Crystal & Space group & Case & Theory & Remark & Harmonic wavenumber [cm-1] \\
\hline
α-cristobalite SiO$_2$(101) surface with 4.9 single silanol groups per nm² & - & band of the scissor of CH2 bonded to two C (mixed with the antisymmetric deformation of CH3 bonded to C; one mode per cell) at the reacting site after the step O-H* + Si(nPr)Cl3 → O-Si(nPr)Cl2* + HCl, cell area 1.6 nm² & rev-vdW-DF2 & such values missed their lab check in r2SCAN+rVV10; the product may have lower forms & 1434 \\
(001) face of silicon (2×1 structure, rest of the surface covered with H) & - & band of the wag of SiH2 bonded to two Si (mixed with the twist of SiH2 bonded to two Si; one mode per cell) at the reacting site after the step Si2H6(g) → Si2H5* + H* (at the two atoms of one dimer (bare Si and bare Si)), cell area 2.4 nm² & DFT-PBEsol & the product may have lower forms & 653 \\
hydroxylated ($\bar{1}$11) surface of monoclinic HfO$_2$ with 2.3 terminal OH/nm² and 2.3 bridging OH/nm² & - & band of the bend of OH bonded to two Hf (the 2nd highest in wavenumber of 3 such; one mode per cell) at the reacting site after the step OH* + EtSH → SEt* + H2O, cell area 1.3 nm² & DFT-PBEsol & such values missed their lab check in r2SCAN+rVV10; the product may have lower forms & 945 \\
β-Si$_3$N$_4$ & P6$_3$/m, no. 176 & carbon–phosphorus defect pair (C$_{Si}$–P$_{Si}$), charge 0, C1 symmetry, local vibrational mode: the highest of 4, mainly a stretch of N-P & HSE06 at r2SCAN's lattice & - & 1309 \\